{"compound": "LiCo₆In₃Sb₃", "space_group": "#187", "method": "PBEsol", "density of states within about 0.4 eV of the Fermi level [states/eV per atom]": 0.840}
{"compound": "Al₄N₃As", "space_group": "#156", "system": "lattice parameters set to Al₄N₃P values", "method": "PBE+D3(BJ)", "remark": "doubtful: a control may not isolate what it is meant to, or may not be quite as described", "density of states within about 0.4 eV of the Fermi level [states/eV per atom]": 0.157}
{"compound": "CoNi7Si3Ge", "space_group": "Pm", "system": "+2.4% uniaxial strain along [001], other dimensions held", "method": "RPBE", "density of states within about 0.4 eV of the Fermi level [states/eV per atom]": 0.465}
{"compound": "T2-Ta5B2Si", "space_group": "I4/mcm", "method": "PBEsol", "density of states within about 0.4 eV of the Fermi level [states/eV per atom]": 0.349}
{"compound": "HfTa₃O₈", "space_group": "#47", "method": "r2SCAN", "density of states within about 0.4 eV of the Fermi level [states/eV per atom]": 0.356}
{"compound": "TiVO₄", "space_group": "#14", "system": "+1.5% (001) biaxial strain", "method": "LDA", "remark": "doubtful", "density of states within about 0.4 eV of the Fermi level [states/eV per atom]": 0.461, "spin polarisation near the Fermi level [%]": 58.61}
{"compound": "AlB₂Sb₃", "space_group": "#36", "system": "external pressure of 16 GPa", "method": "LDA", "density of states within about 0.4 eV of the Fermi level [states/eV per atom]": 0.104}
{"compound": "HfSiCSn", "space_group": "#156", "method": "rev-vdW-DF2", "density of states within about 0.4 eV of the Fermi level [states/eV per atom]": 0.443}
{"compound": "IrNi7Si8", "space_group": "Cm", "system": "at 2 GPa", "method": "PBEsol", "density of states within about 0.4 eV of the Fermi level [states/eV per atom]": 0.262}
{"compound": "BiGaSe2Te", "space_group": "P3m1", "method": "rev-vdW-DF2", "density of states within about 0.4 eV of the Fermi level [states/eV per atom]": 0.254}
{"compound": "Ti₃Nb₃Al₂C₄", "space_group": "#156", "method": "PBE", "density of states within about 0.4 eV of the Fermi level [states/eV per atom]": 0.321}
{"compound": "Mo₃ReS₈", "space_group": "#187", "method": "r2SCAN", "density of states within about 0.4 eV of the Fermi level [states/eV per atom]": 0.240}
{"compound": "Mo3VS7Se", "space_group": "Cm", "system": "at 4 GPa", "method": "GFN1-xTB (tight binding)", "density of states within about 0.4 eV of the Fermi level [states/eV per atom]": 0.404}
{"compound": "TiTaNb₂Ir₈", "space_group": "#160", "method": "LDA", "density of states within about 0.4 eV of the Fermi level [states/eV per atom]": 1.034}
{"compound": "RuCo₃Si₈", "space_group": "#166", "method": "PBEsol", "density of states within about 0.4 eV of the Fermi level [states/eV per atom]": 0.365}
{"compound": "SnMoS₄", "space_group": "#74", "method": "RPBE", "density of states within about 0.4 eV of the Fermi level [states/eV per atom]": 0.496}
{"compound": "LiHgC₁₂", "space_group": "#191", "method": "PBEsol", "density of states within about 0.4 eV of the Fermi level [states/eV per atom]": 0.132, "shear modulus (Hill average) [GPa]": 70.00, "Young's modulus (Hill average) [GPa]": 168.5, "elastic constant C11 [GPa]": 667.0, "elastic constant C12 [GPa]": 115.8, "elastic constant C13 [GPa]": -0.39}
{"compound": "Ti₂NbCN₂", "space_group": "#38", "system": "+1% (100) biaxial strain", "method": "PBE", "density of states within about 0.4 eV of the Fermi level [states/eV per atom]": 0.393}
{"compound": "MnAu", "space_group": "Pm-3m", "system": "on the lattice of MnZn", "method": "LDA", "density of states within about 0.4 eV of the Fermi level [states/eV per atom]": 0.699, "largest spin moment on one atom [μB]": 2.910, "experiment": "unstrained MnAu (distorted CsCl type, P4/mmm): ordered moment = 3.5 μB (for Mn)"}
{"compound": "Mo₂TiN₃", "space_group": "#10", "system": "lattice parameters set to Zr₂TiN₃ values", "method": "PBEsol", "density of states within about 0.4 eV of the Fermi level [states/eV per atom]": 0.739}
{"compound": "Fe₂GeS₄", "space_group": "#227", "method": "LAK", "density of states within about 0.4 eV of the Fermi level [states/eV per atom]": 0.174}
{"compound": "Ta₃WMo₄N₄", "space_group": "#99", "system": "-0.75% (001) biaxial strain", "method": "r2SCAN", "density of states within about 0.4 eV of the Fermi level [states/eV per atom]": 0.290}
{"compound": "CoAgAl2", "space_group": "P4/mmm", "system": "spins ferromagnetic", "method": "r2SCAN", "density of states within about 0.4 eV of the Fermi level [states/eV per atom]": 0.249, "spin polarisation near the Fermi level [%]": 12.49, "largest spin moment on one atom [μB]": 0.777}
{"compound": "Ta₂N₂PBr", "space_group": "#7", "method": "rev-vdW-DF2", "density of states within about 0.4 eV of the Fermi level [states/eV per atom]": 0.385}